DFT results

Task: estimate the Meep, on r2SCAN result for Ca2InN (Cmcm).
Answer: wire-grid extinction ratio at 193 nm 7.9 dB and wire-grid transmittance at 193 nm 21 %

Q: What does Meep, on r2SCAN give for B2 FeCo (#221)?
A: The wire-grid extinction ratio at 193 nm is 9.2 dB and the wire-grid transmittance at 193 nm is 22 %.

Q: What does Meep, on r2SCAN+U with the gap of VASP's G0W0@r2SCAN give for CuMnO2 (C2/m) (gap: G0W0, wavelength: 193, period: 100, width: 30, height: 150)?
A: The wire-grid extinction ratio at 193 nm is 21.8 dB and the wire-grid transmittance at 193 nm is 27 %.

Q: What does Meep, on r2SCAN with the gap of HSE06 give for pyrochlore Y2Mn2O7?
A: The wire-grid extinction ratio at 193 nm is 17.9 dB and the wire-grid transmittance at 193 nm is 29 %.